* wurtzite GaN (space group P63mc), As on N's site next to a vacancy of N, net spin 0 μB at charge +3 and 1 μB at charge +2, in a metastable form at charge +2: DD-r²SCAN (remark: one charge is never the lowest (negative U); such values missed their lab check) lattice relaxation energy in charge state +3, starting from the relaxed structure of charge state +2 0.84 eV, Huang–Rhys factor S for relaxation in charge state +3 from the geometry of charge state +2 39, effective phonon energy at charge +3, +3/+2 configuration coordinate 18 meV, lattice relaxation energy in charge state +2, starting from the relaxed structure of charge state +3 0.94 eV, Huang–Rhys factor S for relaxation in charge state +2 from the geometry of charge state +3 41, effective phonon energy at charge +2, +3/+2 configuration coordinate 20 meV
* sphalerite (zinc(II) sulfide), missing Zn atom (v_Zn), spin magnetic moments of 0 and 1 μB in charge states 0 and -1, respectively: HISS (remark: one charge is never the lowest (negative U); such values missed their lab check) lattice relaxation energy in charge state -1, starting from the relaxed structure of charge state 0 2.65 eV
* monoclinic hafnium dioxide, C–Si defect pair (C_O–Si_Hf), on O bonded to 4 Hf at 2.20 Å on average, magnetization 0 μB per cell at charge 0 and 1 μB per cell at charge -1: DD-r²SCAN (remark: it has rearranged away from the named sites; one charge is never the lowest (negative U); a lower electronic state was found; such values missed their lab check) lattice relaxation energy in charge state 0, starting from the relaxed structure of charge state -1 2.08 eV, lattice relaxation energy in charge state -1, starting from the relaxed structure of charge state 0 2.86 eV
* 4H-silicon carbide, P–C defect pair (P_C–C_i), at the h site of C, total magnetic moment 0 μ_B for q = +1 and 1 μ_B for q = 0: HISS (remark: may be a broken-symmetry spin state; it has rearranged away from the named sites; such values missed their lab check) lattice relaxation energy in charge state +1, starting from the relaxed structure of charge state 0 1.52 eV, lattice relaxation energy in charge state 0, starting from the relaxed structure of charge state +1 0.60 eV
* cubic indium sesquioxide, Hg on the In site (Hg_In), on In bonded to 6 O at 2.19 Å on average, magnetization 1 μB per cell at charge 0 and 0 μB per cell at charge -1: r²SCAN (remark: such values missed their lab check) lattice relaxation energy in charge state 0, starting from the relaxed structure of charge state -1 0.64 eV, Huang–Rhys factor S for relaxation in charge state 0 from the geometry of charge state -1 15, effective phonon energy at charge 0, 0/-1 configuration coordinate 34 meV, lattice relaxation energy in charge state -1, starting from the relaxed structure of charge state 0 0.75 eV, Huang–Rhys factor S for relaxation in charge state -1 from the geometry of charge state 0 19, effective phonon energy at charge -1, 0/-1 configuration coordinate 34 meV
* sapphire (aluminium oxide), C on the O site (C_O), spin magnetic moments of 1 and 2 μB in charge states +1 and 0, respectively: HISS (remark: one charge is never the lowest (negative U); a lower electronic state was found; such values missed their lab check) lattice relaxation energy in charge state +1, starting from the relaxed structure of charge state 0 2.00 eV, lattice relaxation energy in charge state 0, starting from the relaxed structure of charge state +1 5.52 eV
* ordered Hf0.5Zr0.5O2 (space group Pc), Y–vacancy defect pair (Y_Zr–v_O), O site, CN = 1 Hf + 2 Zr, ⟨d⟩ = 2.11 Å, M = 1 μB (q = +2) and 0 μB (q = +1): r²SCAN (remark: one charge would lose its carrier to a band; from an extrapolated curve; such values missed their lab check) lattice relaxation energy in charge state +2, starting from the relaxed structure of charge state +1 0.88 eV, Huang–Rhys factor S for relaxation in charge state +2 from the geometry of charge state +1 30
* ordered Ga0.5Al0.5Sb (space group P-4m2), Ni on the Al site (Ni_Al), ordered alloy: r²SCAN+rVV10 with HSE06 band edges (remark: unreliable, as a larger cell changes the relaxation energy greatly; this method missed its lab check on levels) E_rel (e⁻ capture at q = 0) 0.15 eV, mean phonon energy of the q → q − 1 electron-capture transition with q = 0 16 meV
* InGaZnO4 (space group P2/m), interstitial F next to interstitial F, with its cations ordered, net spin 0 μB at charge 0 and 1 μB at charge -1, in a metastable form at charge 0: HSE06 (remark: a lower electronic state was found; it has rearranged away from the named sites; one charge is never the lowest (negative U); from an extrapolated curve; such values missed their lab check) lattice relaxation energy in charge state -1, starting from the relaxed structure of charge state 0 6.14 eV
* C (space group Fd-3m), Li on C's site, net spin 1 μB at charge -2 and 0 μB at charge -3: HISS (remark: an unsure charge correction; such values missed their lab check) lattice relaxation energy in charge state -2, starting from the relaxed structure of charge state -3 0.18 eV, Huang–Rhys factor S for relaxation in charge state -2 from the geometry of charge state -3 1.9, effective phonon energy at charge -2, -2/-3 configuration coordinate 93 meV, lattice relaxation energy in charge state -3, starting from the relaxed structure of charge state -2 0.20 eV, Huang–Rhys factor S for relaxation in charge state -3 from the geometry of charge state -2 1.9, effective phonon energy at charge -3, -2/-3 configuration coordinate 104 meV
* zincite (zinc(II) oxide), In–vacancy defect pair (In_Zn–v_O), net spin moment: 0 μB for charge +3, 1 μB for charge +2, metastable defect configuration for charge +3: HSE06 (remark: one charge is never the lowest (negative U); the pair isn't bound at some charges; such values missed their lab check) lattice relaxation energy in charge state +3, starting from the relaxed structure of charge state +2 1.00 eV, lattice relaxation energy in charge state +2, starting from the relaxed structure of charge state +3 1.37 eV
* α-quartz silicon dioxide (space group P3221), C–Cu defect pair (C_O–Cu_i), net spin moment: 1 μB for charge -2, 0 μB for charge -3, metastable defect configuration for charge -2: r²SCAN (remark: one charge is never the lowest (negative U); an unsure charge correction; such values missed their lab check) lattice relaxation energy in charge state -2, starting from the relaxed structure of charge state -3 0.84 eV, Huang–Rhys factor S for relaxation in charge state -2 from the geometry of charge state -3 15, effective phonon energy at charge -2, -2/-3 configuration coordinate 43 meV, lattice relaxation energy in charge state -3, starting from the relaxed structure of charge state -2 1.17 eV, Huang–Rhys factor S for relaxation in charge state -3 from the geometry of charge state -2 21, effective phonon energy at charge -3, -2/-3 configuration coordinate 47 meV
* periclase (magnesia), C on the O site (C_O), spin magnetic moments of 0 and 1 μB in charge states +6 and +5, respectively: HSE06 (remark: it has rearranged away from the named sites; one charge is never the lowest (negative U); an unsure charge correction; such values missed their lab check) lattice relaxation energy in charge state +6, starting from the relaxed structure of charge state +5 2.24 eV, Huang–Rhys factor S for relaxation in charge state +6 from the geometry of charge state +5 32, effective phonon energy at charge +6, +6/+5 configuration coordinate 66 meV, lattice relaxation energy in charge state +5, starting from the relaxed structure of charge state +6 2.14 eV, Huang–Rhys factor S for relaxation in charge state +5 from the geometry of charge state +6 28, effective phonon energy at charge +5, +6/+5 configuration coordinate 72 meV
* rutile SnO2 (space group P42/mnm), P on O's site, net spin 0 μB at charge +7 and 1 μB at charge +6, in a metastable form at charge +6: HISS (remark: it has rearranged away from the named sites; one charge is never the lowest (negative U); an unsure charge correction; from an extrapolated curve; such values missed their lab check) lattice relaxation energy in charge state +6, starting from the relaxed structure of charge state +7 0.87 eV, Huang–Rhys factor S for relaxation in charge state +6 from the geometry of charge state +7 31
* monoclinic ZrO2 (space group P21/c), Ni on Zr's site, net spin 1 μB at charge +1 and 2 μB at charge 0: DD-r²SCAN (remark: the same atoms are lower as another defect; such values missed their lab check) lattice relaxation energy in charge state +1, starting from the relaxed structure of charge state 0 0.96 eV, Huang–Rhys factor S for relaxation in charge state +1 from the geometry of charge state 0 18, effective phonon energy at charge +1, +1/0 configuration coordinate 48 meV, lattice relaxation energy in charge state 0, starting from the relaxed structure of charge state +1 1.29 eV, Huang–Rhys factor S for relaxation in charge state 0 from the geometry of charge state +1 26, effective phonon energy at charge 0, +1/0 configuration coordinate 44 meV
* cubic gallium(III) arsenide, Se–vacancy defect pair (Se_As–v_As), spin magnetic moments of 0 and 1 μB in charge states 0 and -1, respectively: DD-r²SCAN (remark: one charge is never the lowest (negative U); the same atoms are lower as another defect; it has rearranged away from the named sites; such values missed their lab check) lattice relaxation energy in charge state -1, starting from the relaxed structure of charge state 0 0.87 eV